Calculated properties

DFT-r2SCAN run on TaIn5S2 (P-6m2) finished: V/N = 23.7 Å3/atom
DFT-r2SCAN run on GaV3Nb2 (Amm2, no. 38) finished: signed distance to the hull of all other phases (positive above) = 24 meV/atom, D(EF) = 0.62 per eV per atom